Simulation summary

Mg6IrZn in I4/mmm / HSE12s / density of states within about 0.4 eV of the Fermi level: 0.262 states/eV per atom
Nb2W5Mo5 in C2/m / vdW-DF-C09 / density of states within about 0.4 eV of the Fermi level: 0.501 states/eV per atom
Sr2Mg4SnGe3 in P-4m2 / r2SCAN+SOC / density of states within about 0.4 eV of the Fermi level: 0.206 states/eV per atom
ZrS in P4/nmm / AM05 / density of states within about 0.4 eV of the Fermi level: 0.629 states/eV per atom
InHBr in #12 / r2SCAN meta-GGA / formation energy: -0.53 eV per atom
Y2ZrO5 in C2/c, neutral Zr-on-Y antisite, 32-atom cell, from the pure elements / DFT (PBEsol) / formation energy: 1.96 eV
SrHfB2C2 in P-3m1 / PET-MAD-S 1.6 (machine-learned potential) / shear modulus (Hill average): 170.0 GPa / Young's modulus (Hill average): 395.6 GPa / elastic constant C11: 482.8 GPa / elastic constant C12: 44.33 GPa / elastic constant C13: 105.4 GPa / elastic constant C33: 305.6 GPa
LiO in P-6m2, neutral Li vacancy (site 1 of 2), 48-atom cell / r2SCAN meta-GGA / mean outward shift of the defect site's first shell of neighbours: 0.046 Å / largest shift of a host atom: 0.230 Å
ZrSnTe4 in Imma, neutral Te vacancy (next to 2 Sn and 1 Zr), 24-atom cell, from the pure elements / r2SCAN+SOC (remark: doubtful: it includes the strain energy of another functional's geometry) / formation energy: 0.72 eV
Y₂SbTe in #123, (110) face, 12.2 Å slab / r2SCAN meta-GGA / work function: 3.18 eV
Ga₂S₃ (gallium sesquisulfide), point defect Zn_Ga (6-fold site) in a sheet, 1/16 substitution / DFT (PBEsol) (remark: doubtful) / work function: 6.60 eV
Li₇NaO₈ in #44 / DFT (PBEsol) / hole mass (harmonic mean over directions): 3.326 m_e / energy of mixing from LiO and NaO in the P42/mnm structure: 14.86 meV/atom
SnAgMn₂Se₄ in #121 / PBEsol+DMFT / largest lasting moment of a d shell in the paramagnet: 4.263 μB / largest instantaneous moment of a d shell: 4.326 μB
La3GeSe2 in Immm / HSE06 hybrid DFT / density of states within about 0.4 eV of the Fermi level: 0.289 states/eV per atom
AuV₄C₂S in #187, (112̄0) face, 4.5 Å slab / PBEsol+DMFT / largest lasting moment of a d shell in the paramagnet: 0.253 μB / largest instantaneous moment of a d shell: 1.823 μB / mass enhancement of the quasiparticles: 1.258
GaAlAg₁₂In₂ in #139 / TPSS / density of states within about 0.4 eV of the Fermi level: 0.303 states/eV per atom
WMo2SnS8 in P3m1, neutral S-on-Mo antisite (site 1 of 2), 36-atom cell / HSE06 hybrid DFT / density of states within about 0.4 eV of the Fermi level: 0.061 states/eV per atom
ScGeBiTe4 in R3m, sheet, 1 layer / EV93 / hole mass (harmonic mean over directions): 0.412 m_e
MgO2 in Pa-3, Ge substituting for Mg, 1 in 16 / MACE-MPA-0+D3(BJ) (machine-learned potential) / substitution energy: 1.33 eV
Ni₄Ti in #87, (110) face, 11.9 Å slab / MS1 / work function: 4.31 eV
Ga₃NiFe₈ in #1, short dopant–dopant distance / optB88-vdW (remark: doubtful: it includes the strain energy of another functional's geometry) / interaction energy of the pair (negative for attraction): 0.154 eV
ZnTa₂Ti₂ in #69, (010) face, 6.5 Å slab / PBEsol+DMFT / largest lasting moment of a d shell in the paramagnet: 0.446 μB / largest instantaneous moment of a d shell: 1.742 μB / mass enhancement of the quasiparticles: 1.250
WTa₂ in #139, (001) face, 4.9 Å slab / r2SCAN+SOC / work function: 3.62 eV
Na4LiI5 in Immm / WC / mean electron effective mass: 0.27 electron masses